First-principles data

With r2SCAN meta-GGA, we obtain for Cr4Ga (I4/m) a lattice constant a of 6.377 Å, a lattice constant c of 2.880 Å, a density of 7.875 g/cm³, a mean distance to the nearest neighbour of 2.443 Å and a mean distance from Ga to its 14 nearest neighbours of 2.660 Å.